DFT results

compound & symmetry & case & method & result \\
\hline
wurtzite AlN & - & H$_{i}$–Mg$_{Al}$, q = +1, S = 1/2, approximate Cs symmetry & HSE06 & net spin on all the Al atoms -0.01 electrons; net spin on all the H atoms 0.00 electrons; net spin on all the Mg atoms 0.02 electrons; net spin on all the N atoms 0.98 electrons \\
alpha-Al2O3 & R-3c & Mg on Al's site next to Zn on Al's site, charge 0, spin 1, about C1 symmetry & DD-PBE0 on HSE06 geometries & net spin on all the Al atoms -0.03 electrons; net spin on all the Mg atoms 0.00 electrons; net spin on all the O atoms 1.91 electrons; net spin on all the Zn atoms 0.13 electrons \\